First-principles data

[ωB97X-D3(BJ)] gaseous Cd(OH)2⁻, doublet, anion of: dihydroxocadmium: Cd(center)–O(ligand) distance = 2.122 Å, O–Cd–O interatomic angle = 124 deg
[PBEsol on HSE06 geometries] InGaZnO₄ [No. 10], (Hᵢ + V_In) complex, Ga and Zn ordered in rows, charge -1, spin 1/2, on the In site with 6 O at a mean 2.19 Å, about Cs symmetry, nucleus: Ga with 5 O at 1.87 to 2.17 Å, 4.8 Å from the atom with the most spin, mean of 2 alike: ⁶⁹Ga quadrupole coupling constant = 7.52 MHz, spin density integrated over the atom's Voronoi cell = -0.001 electrons
[rev-vdW-DF2//r²SCAN+rVV10] a-SiO₂ (4.1 OH/nm²), reaction O-H* + HfCp(NMe2)3 → O-Hf(C5H5)(NMe2)2* + HNMe2 (HfCp(NMe2)3 = (cyclopentadienyl)tris(dimethylamido)hafnium) at a full inhibitor layer of 1,2,4-triazole (bound by triazole + OH* → C2H2N3* + H2O; 3.4 per nm²), 1.45 nm² surface unit cell (remark: not checked against measurements; a spectator ligand has slipped on or left its metal; one patch of a glass that a learned potential made; the slab has a lower form): final-state energy with products adsorbed, relative to reactants at infinite separation = 0.35 eV
[DFT-PBEsol] CaPd₃O₄ [No. 223], r2SCAN-optimized geometry (remark: it has a gap, or nearly one, in some functional, so may be no metal): specific Sharvin conductance, (001) plane = 0.0809 ×10¹⁵ S/m², specific Sharvin conductance, (110) plane = 0.0831 ×10¹⁵ S/m², specific Sharvin conductance, (111) plane = 0.0837 ×10¹⁵ S/m²
[DFT-PBEsol] SiC [No. 186], polytype 4H, shear plane (101̄1), shear direction [1̄21̄0], other σij = 0 (remark: the same calculation in r2SCAN missed its lab check): ideal shear strength (first maximum of the true stress) = 34.1 GPa
[PBEsol ΔSCF on r²SCAN geometries] hexagonal La₂O₃ [No. 164], F_O center, charge +1, on the O site with 6 La at 2.73 Å, atom: O with 4 La at 2.31 to 2.46 Å, 5.1 Å from the defect (remark: such values missed their lab check): ΔEB(O 1s) relative to the same site in the perfect lattice = 0.20 eV, O 1s XPS chemical shift vs. the mean of all oxygen sites in the defect-free crystal = 0.33 eV
[DFT (r2SCAN)] Bi at the Σ9 (221)[1-10] symmetric tilt grain boundary in fcc Al, one solute atom per 0.96 nm² (remark: this method missed its lab check): minimum segregation energy over all sites, relative to a substitutional site in bulk Al (negative if bound) = -0.85 eV
[LAK + Boltzmann transport with a constant relaxation time] Zr5Sb3As [P63/mcm], r2SCAN structure (remark: the same calculation in r2SCAN missed its lab check on Hall coefficients for a constant mean free path; a component's sign depends on the scattering that is assumed): low-field ordinary Hall constant at 295 K for a field applied along the a direction (positive if hole-like) = -6.46 ×10⁻¹⁰ m³/C, low-field ordinary Hall coeff. (295 K, B ∥ c, n-type negative) = -0.701 ×10⁻¹⁰ m³/C, orientation-averaged normal Hall coefficient at 295 K (low field, negative for n-type conduction) = -4.54 ×10⁻¹⁰ m³/C
[rev-vdW-DF2] atomic Si adsorbed on Si-terminated Mo5Si3(110): shortest Si(adsorbate)–Si(surface) bond length = 2.43 Å, closest Si(ads)–Mo(surf) contact = 3.02 Å
[rev-vdW-DF2//r²SCAN+rVV10] hydroxylated monoclinic ZrO2(-111), with 4.5 bridging OH per nm², reaction O-H* + Zr(NMe2)4 → O-Zr(NMe2)3* + HNMe2 (Zr(NMe2)4 = tetrakis(dimethylamido)zirconium) at a full inhibitor layer of acetic acid (bound by AcOH + OH* → C2H3O2* + H2O; 4.5 per nm²), less one molecule per cell,, 1.33 nm² cell (remark: not checked against measurements): final-state energy with products adsorbed, relative to reactants at infinite separation = -1.21 eV, reaction energy including product desorption, relative to the separated reactants = -1.63 eV
[rev-vdW-DF2] the reaction Ru(CH3C(O)CHC(CH2)O)(acac)2* → Ru(acac)2* + CH3C(O)CHC(CH2)O* on Ru(0001) precovered with 15.7 Si per nm², 1.59 nm² cell, acac: acetylacetonate (remark: this method missed its lab check on clean surfaces' barriers; the search may have missed a lower arrangement of the layer; it binds differently on the clean surface; the clean surface's cell may differ in width): ΔETS relative to the clean surface (gas-phase reference for both) = 1.05 eV
[DFT (r2SCAN)] asymmetric 34.3° tilt grain boundary about [110], (-6 6 5)/(1 -1 -3) in bcc Mo: radius of the largest empty sphere, measured to the nearest nucleus = 2.20 Å
[RPBE//rev-vdW-DF2] reaction Hf(N(CH3)2)2(NH)* → Hf(N(CH3)2)2* + NH* on Hf/N-terminated HfN(100) (remark: the program warned about an electronic state): activation energy from the adsorbed reactant = 2.00 eV
[transition-state theory on HSE06-D3(BJ)//r²SCAN+rVV10] a-Al₂O₃ (7.2 OH/nm²), reaction Mo(CO)6 → Mo(CO)5* + CO at a full inhibitor layer of isopropanol (bound by iPrOH + OH* → C3H7O* + H2O; 3.6 per nm²), lateral cell area 1.11 nm², under 10 Pa of gas (remark: not checked against measurements; a surface atom is drawn up, over an unknown barrier; from a constrained structure, not a true saddle; one patch of a glass that a learned potential made; the slab has a lower form; with estimated vibrations): lg(k/s⁻¹) for the reaction starting from the adsorbed state, 250 °C = -33.2
[RPBE + defect scattering theory] CuAl [No. 12], Fᵢ center, beta = 125° (remark: not checked against measurements): average residual resistivity per at.% over crystal directions, dilute limit = 11.0 μΩ cm per at.%
[CCSD(T)//ωB97X-D3(BJ)] gas-phase electron-impact dissociative ionization BClBr + e⁻ → Cl⁺ + BBr + 2e⁻ (remark: not checked against measurements): thermochemical threshold Eth(0 K) = 16.30 eV
[DFT-PBEsol] clean, 2×1-reconstructed (001) face of silicon, band of the Ge-H stretch of GeH bonded to Ge and two Si (one mode per cell) at the reacting site after the step SiH2Cl2(g) → SiHCl2* + H* (at the two atoms of one dimer (bare Ge and bare Ge)), 2.4 nm² supercell (remark: the product may have lower forms): avg. bond length (stretching bonds) = 1.547 Å
[PBEsol on rescaled r²SCAN geometries] NiAl [No. 221], isolated [111] nanowire with a diameter of 0.42 nm, made, 6-atom Al₃Ni₃ repeat unit: g(EF), electronic density of states per atom at the Fermi level = 0.744 states/(eV atom)
[ωB97M(2)//PBE0-D3(BJ)] gaseous TiI: energy of the broken-symmetry doublet relative to the quartet = 33.1 kJ mol⁻¹
[r²SCAN on HSE06 geometries] zinc-blende SiGe, (V_Si + P_Ge) complex, an ordered alloy, charge 0, spin 1/2, about Cs symmetry, nucleus: P with 3 Si at 2.30 Å, part of the defect, 3.86 Å from the atom with the most spin (remark: the isotropic part lacks core polarization): isotropic hfcc a(³¹P) = 24.5 MHz, anisotropic part of the ³¹P hyperfine tensor, (A∥ − a_iso)/2 = 1.83 MHz
[PBEsol on r²SCAN geometries] Ga dissolved interstitially in a-SiCN:H with 39% H, EF = (E_VBM + E_CBM)/2 (remark: not checked against measurements; the glass is a bond-switching model): ground-state charge state = 1 e
[PBE0-D3(BJ)//ωB97X-D3(BJ)] gas-phase dissociative electron attachment e⁻ + SnH2(vinyl) → SnH(vinyl)⁻ + H (remark: not checked against measurements): thermochemical threshold Eth(0 K) = 0.78 eV
[DFT (r2SCAN)] monoclinic HfO₂, Niᵢ center, q = 0 (remark: such values missed their lab check, which had only other elements; the frozen core may make Hf's shifts 10 to 20% too large): initial-state Hf 4f ΔBE referenced to the defect-free host (1 atom, distance to defect center 2.6 Å, algebraic minimum over 2 nonequivalent sites at that distance) = -0.21 eV, Hf 4f BE(defective) − BE(pristine), initial state only, single atom, higher-valued of 2 kinds of site at 2.6 Å from the defect centre = -0.03 eV, initial-state Hf 4f core-level binding energy shift relative to pristine bulk for an atom 2.7 Å from the defect center (3rd highest value among 3 inequivalent site types at that distance) = -0.14 eV, initial-state Hf 4f core-level binding energy shift relative to the pristine crystal for an atom 2.7 Å from the defect center (2nd highest value among 3 inequivalent site types at that distance) = -0.07 eV, Hf 4f binding energy shift from the defect-free crystal in the initial-state approximation, for one atom 2.7 Å from the defect centre (highest value of 3 site types at this distance) = 0.01 eV, initial-state chemical shift of the hafnium 4f binding energy for one atom 3.0 Å from the centre of the defect, referenced to the perfect lattice = 0.16 eV
[B3LYP-D4/C-PCM] third intermediate in the aqueous cleavage of the In-As bond of In(OH)2(H2O)-AsH2 (a cluster model of InAs) by water (helped by NH3), 3 further explicit waters, etchant at 1 mol/L, a path on which the metal first binds the new group; at this point: with the bond whole and no new group other than water on the metal: d(In–As) for the bond to the leaving group = 3.078 Å
[DFT-PBEsol] Cu [No. 225], Cu-site Cr impurity at the edge dislocation (b = 1/2⟨110⟩), Burgers vector b = 1/2⟨110⟩, ξ = ⟨112⟩, glide on (111), linear defect density of 1 per 8.7 Å: nearest-neighbor distance of Cr in the bulk = 2.54 Å, q_Löwdin(Cr), bulk = 0.04 e, Hirshfeld μ(Cr), bulk site = 2.89 μ_B
[ωB97M-V/SMD//B3LYP-D4 with 12 explicit outer waters] monocation [VO(C₂H₅NO₂)(OH)₂(H₂O)₂]⁺ in water solution, octahedral, singlet, ligand bound by 1 carboxyl O, protonated at amine N; ligand, in any protonation state: glycinate: total IAO charge on the outer water molecules = 0.32 e
[DFT-PBEsol] HfO₂ in the antipolar Pbca phase with Mo substituting on 6.25% of cation sites and cation vacancies on 3.12% of cation sites compensating the charge, fully relaxed, single Hf₂₉Mo₂O₆₄ SQS (remark: not checked against measurements): shortest axis of the pseudocubic unit cell = 4.973 Å, pseudocubic lattice parameter bpc, with apc ≤ bpc ≤ cpc = 5.038 Å, long-axis lattice parameter of the pseudocubic cell = 5.206 Å
[unimolecular rate theory on r²SCAN-D4//PBE0-D3(BJ)] gaseous Al(N(CH3)2)2(iPr-amd), 10 Pa in 100 Pa of N2, iPr-amd: N,N'-diisopropylacetamidinate (remark: the same calculation in ωB97M-V missed its lab check on main-group rates): log10 of the summed rate of all one-step unimolecular decomposition pathways in s⁻¹ at 100 °C = -14.3, log10 of the summed rate of all one-step unimolecular decomposition pathways in s⁻¹ at 200 °C = -7.3, log10 of the summed rate of all one-step unimolecular decomposition pathways in s⁻¹ at 300 °C = -3.1, log10 of the summed rate of all one-step unimolecular decomposition pathways in s⁻¹ at 400 °C = -0.8, temperature needed for one-step unimolecular decomposition at a total rate of 0.01 s⁻¹ = 340 °C
[DFT-PBEsol] Co [No. 194], [11̄00]-oriented open step edge on the (0001) face, non-reconstructed (112̄6) vicinal with single-height steps separating terraces of width 3.7 Å, per-step average over the alternating pair: step relaxation energy per period (unrelaxed minus relaxed) = 89 meV, total coordination deficit per step period relative to the terraces (r_cut = 2.92 Å) = 4, repeat distance along the step = 4.25 Å, ledge height = 1.98 Å
[DFT (r2SCAN)] TiSi2 [Fddd], Ga migration by the interstitial mechanism, axes a < b < c: Ga magnetic moment in the lowest-energy configuration = 0.0 μ_B, defect-induced volume change upon relaxation, lowest-energy state = 21.4 Å³, shortest Ga–Si interatomic distance in the most stable configuration = 2.46 Å, shortest Ga–Ti interatomic distance in the most stable configuration = 2.51 Å
[r²SCAN ΔSCF] Hf₀.₅Zr₀.₅O₂ (orthorhombic) between two W(001) contacts, W atom (bonded to 8 W at 2.55 to 3.27 Å and 2 Hf at 2.80 to 3.18 Å; in the electrode's outer plane that the polarization points towards) in a stack (remark: atoms' shifts narrowly missed their lab check; one small model of the interface): tungsten 4f7/2 photoelectron binding energy Eb below the Fermi level, calibrated to one experimental reference line = 30.57 eV, W 4f chemical shift from the mean binding energy in the electrode interior = -0.40 eV
[B2GP-PLYP-D3(BJ)//ωB97X-D3(BJ)] gas-phase negative-ion formation process CoF + e⁻ → F⁻ + Co (remark: not checked against measurements; a ground state's spin is unsure): thermochemical threshold Eth(0 K) = 0.91 eV